Computed values

We ran r2SCAN+rVV10, Reuss's bound at 300 K on Na4MgBi2 (R3m) and found that its Reuss bulk modulus at 300 K by r2SCAN with dispersion forces is 22 GPa.